Calculations on Cu₂In₃ (P3̄m1) with PBEsol+D3(BJ) yield a formation energy of 0.03 eV per atom.